Calculations on sinoite (disilicon dinitride oxide) (-0.8% biaxial strain in the (001) plane) with DFT-r2SCAN yield a directionally averaged hole effective mass (harmonic mean) of 2.846 m₀, a strain-induced change in total energy of 1.633 meV/atom and a mean in-plane stress σ_∥ (positive = tensile) of -2.734 GPa.